Calculated properties

Compound & Space group & System & lab value & Theory & Remark & Result \\
\hline
Bi2Ba2O2Te3 & C2/m, No. 12 & gap: HSE06, wavelength: 1550, thickness: 500 & - & r²SCAN with independent particles and HSE06's gap, at 1550 nm & - & sub-direct-gap refractive index n(1550 nm) 3.37; Δn at 1550 nm (for hν < direct Eg) 1.384 \\
wurtzite GaN & P63mc, No. 186 & - & bulk modulus 210 GPa (wurtzite, Brillouin scattering) & r2SCAN meta-GGA & - & bulk modulus B 197 GPa \\
Ca5MnO6 & C2/m & - & - & Boltzmann equation in r²SCAN+U & without scattering by spins & ratio of κph along the most conductive direction to that along the least conductive (300 K, Boltzmann equation, r²SCAN+U) 1.45; r2SCAN+U BTE phonon thermal conductivity κph in the direction of poorest heat conduction at 300 K 4.77 W/m-K; average lattice thermal conductivity at 300 K from the Boltzmann transport equation with r2SCAN+U 5.63 W/m-K; average lattice thermal conductivity at 300 K for a grain size of 20 nm (r2SCAN+U) 3.25 W/m-K \\
GaCdSbS (11-20) & R3m, No. 160 & - & - & r²SCAN+rVV10 & - & IP 5.12 eV \\